DFT results

Within DFT-PBEsol, Cd at the Ga position (Cd$_{\mathrm{Ga}}$) in indium gallium aluminum oxide In$_{2}$GaAlO$_{6}$ (R3, rhombohedral) (1 of 4 replaced) is found to have a total spin moment m$_{s}$ of the cell of 1 μB and a maximum spin magnetic moment on a single atom of 0.096 μB. ordered Mg$_{0.5}$Zn$_{0.5}$O(11$\bar{2}$0) surface (P3m1, trigonal) (d$_{slab}$ = 9.9 Å) was studied in PBE+D3, where its E$_{vac}$ − E$_{VBM}$ equals 5.49 eV.